## monoclinic HfO2, molybdenum incorporated on the hafnium sublattice (Mo(Hf)), charge 0, spin 1, about C1 symmetry, nucleus: O with 2 Hf at 2.04 to 2.11 Å and 1 Mo at 2.05 Å, 2.05 Å from the atom with the most spin
PBEsol on HSE06 geometries results
isotropic ¹⁷O hyperfine coupling a: 2.67 MHz
axial ¹⁷O hyperfine coupling b (A∥ = a + 2b): -3.34 MHz
quadrupole coupling eQVzz/h of ¹⁷O: -2.76 MHz
net spin on the atom (in its Voronoi cell): 0.088 electrons

## amorphous SiO2 with 4.1 OH per nm², band of the bend of OH bonded to Si (the highest in wavenumber of 3 such; one mode per cell) at the reacting site before the step O-H* + SiMe3Cl → O-SiMe3* + HCl, 1.5 nm² cell
r2SCAN+rVV10 results
remark: one small patch, and a learned potential made the glass
share of the named motion in the band: 76 %

## zinc blende InP, tin incorporated on the indium sublattice (Sn(In)), q = +1, n_def = 1 × 10²⁰ cm⁻³, no scattering by free carriers
PBEsol (partly with r2SCAN force constants) + T-matrix and Boltzmann transport results
remark: the same calculation in r2SCAN missed its lab check on dopants that give free carriers; the defect's scattering is probably a little low
lattice thermal conductivity at 200 K: 69.2 W/(m K)
lattice thermal conductivity at 400 K: 29.4 W/(m K)
lattice thermal conductivity at 600 K: 16.9 W/(m K)

## Zr(CH3)Cp adsorbed on Si-terminated ZrSi2(021) (axes c < a < b)
optB88-vdW//rev-vdW-DF2 results
remark: the same calculation in rev-vdW-DF2 missed its lab check
formation energy (against Zr(s), CH4(g) and H2(g)): 3.49 eV

## the gas-phase dissociative electron attachment e⁻ + Si(OMe)2 → Si(OMe) + OCH3⁻
B2GP-PLYP-D3(BJ)//ωB97X-D3(BJ) results
remark: not checked against measurements
thermochemical threshold energy at 0 K: 3.27 eV

## bare Si(100) in the p(2×2) buckled-dimer reconstruction, Cl atom (bonded to Si of the surface) of reacted SiCl4 (split into Cl3Si (on Si) and Cl (on Si)), surface coverage 0.85 nm⁻²
PBEsol ΔSCF on r2SCAN+rVV10 geometries results
remark: not checked against measurements; other products may be lower
core-level Cl 2p3/2 binding-energy shift (relative to Cl bonded to Si in gaseous SiCl4): -2.77 eV

## N(Si)2 dangling-bond defect near the Si(001)/Si3N4 interface, 1.6 Å into the amorphous Si3N4 from interface 1, total charge 0, reaction: N-H + H′2 → N-H′ + HH′
RPBE results
remark: one path at one site in one model; not checked against measurements
energy of the initial state relative to the neutral passivated site alone and H2 in the gas: 0.98 eV
energy of the final state relative to the neutral passivated site alone and H2 in the gas: 0.98 eV

## wurtzite BeO (P63mc), vacancy on the beryllium sublattice (V(Be)), charge -2, atom: Be with 4 O at 1.55 to 1.69 Å, 2.6 Å from the defect
r2SCAN ΔSCF results
remark: such values missed their lab check, which had only other elements
core-level Be 1s binding-energy shift (relative to the perfect crystal): -1.59 eV
initial-state part of the Be 1s shift (relative to the perfect crystal): -1.59 eV
final-state (screening) part of the Be 1s shift (relative to the perfect crystal): 0.00 eV

## 4H-SiC, arsenic-vacancy pair (As(Si)–V(C)), 4H polytype, charge 0, spin 1/2, on the hexagonal site of Si and the quasi-cubic site of C, about Cs symmetry, nucleus: Si with 4 C at 1.88 to 1.89 Å, 3.05 Å from the atom with the most spin
PBEsol on HSE06 geometries results
remark: the isotropic part lacks core polarization
isotropic ²⁹Si hyperfine coupling a: -24.7 MHz
axial ²⁹Si hyperfine coupling b (A∥ = a + 2b): -2.86 MHz

## a-ZrO2, one H2O molecule, static geometry at the minimum-energy site of one simulation cell, centre 1.95 Å from the closest atom of the guest-free glass, closest contact H···O = 1.36 Å
r2SCAN+rVV10 results
remark: a learned potential made the glass; bonds of the glass change; for the intact gas, which may also react with the glass
harmonic wavenumber of the guest with the glass held still (highest mode): 2940 cm-1
harmonic wavenumber of the guest with the glass held still (2nd highest mode): 2050 cm-1
harmonic wavenumber of the guest with the glass held still (3rd highest mode): 1660 cm-1
harmonic wavenumber of the guest with the glass held still (4th highest mode): 1160 cm-1
harmonic wavenumber of the guest with the glass held still (5th highest mode): 990 cm-1
harmonic wavenumber of the guest with the glass held still (6th highest mode): 930 cm-1

## gas-phase ligand exchange WH2Cp2 + Al(CH3)3 → WH2(CH3)Cp + Al(CH3)2Cp
transition-state theory with Eckart tunneling on r2SCAN-D4//ωB97X-D3(BJ) results
remark: not checked against measurements; part of the path wasn't followed, so the barrier may be higher
log10 of the rate constant in cm³ molecule⁻¹ s⁻¹ (100 °C, high-pressure limit): -37.0
log10 of the rate constant in cm³ molecule⁻¹ s⁻¹ (200 °C, high-pressure limit): -32.2
log10 of the rate constant in cm³ molecule⁻¹ s⁻¹ (300 °C, high-pressure limit): -29.4
log10 of the rate constant in cm³ molecule⁻¹ s⁻¹ (400 °C, high-pressure limit): -27.4

## gas-phase protolysis WH2Cp2 + HI → WH2CpI + CpH
ωB97M-V//ωB97X-D3(BJ) results
remark: this method missed its lab check on activation energies; the saddle lies below the separated products
activation enthalpy at 298 K (from separated reactants, singlet path): 89.3 kJ/mol